Computed values

[DFT-HSE06] Ga₂AlN₂P (Imm2), (100) surface, 5.1 Å thin film: mean nearest-neighbour distance = 1.929 Å, film thickness measured between the outermost atomic centers = 4.247 Å, minimum interatomic distance = 1.796 Å
[DFT-PBEsol] SrIrSi (P4/nmm), (100) surface, 12.2 Å thin film: density of states within about 0.2 eV of the Fermi energy = 0.643 states/eV per atom